First-principles data

Ca2ZrS4 (Cmmm) by AFQMC on cohesion (against r2SCAN+rVV10) => cohesive energy correction ΔE_coh from AFQMC -0.15 eV per atom
half-Heusler LiMgP (F-43m, no. 216) by AFQMC on cohesion (against r2SCAN) => cohesive energy correction ΔE_coh from AFQMC 0.02 eV per atom